First-principles data

When Ba2CaNi3Sn3Ge6 [Fmm2, no. 42] is calculated with r2SCAN, the average distance from Ca to its 17 nearest neighbors is 3.441 Å.